Calculations on Pd on Al's site in CuAu-ordered GaAlAs2 (P-4m2) (an ordered alloy) with DD-RSH-CAM yield a distance between Pd and its nearest neighbor As in the +1 charge state of 2.40 Å, an off-centre displacement of the Pd atom at charge +1 of 0.22 Å, a distance between Pd and its nearest neighbor As in the -1 charge state of 2.44 Å, an off-centre displacement of the Pd atom at charge -1 of 0.14 Å, a distance between Pd and its nearest neighbor As in the -2 charge state of 2.43 Å and an off-centre displacement of the Pd atom at charge -2 of 0.05 Å.